Calculated properties

Gd2 O4 Sr1 in Pnma | GGA-PBEsol | static dielectric constant 24.2